Simulation summary

the Mo adatom on Si-terminated C11b MoSi2(101), ideal cut, lowest-energy termination; RPBE + transition-state theory with r2SCAN vibrations (remark: the same calculation in r2SCAN missed its lab check on pure metals' adatoms; this ideal face wouldn't be stable in equilibrium; may not be converged with the cell's size); log10(δD_s / cm³ s⁻¹) at 100 °C along [010], stoichiometric crystal: -47.0; log10(δD_s / cm³ s⁻¹) at 300 °C along [010], stoichiometric crystal: -33.7; log10(δD_s / cm³ s⁻¹) at 400 °C along [010], stoichiometric crystal: -30.0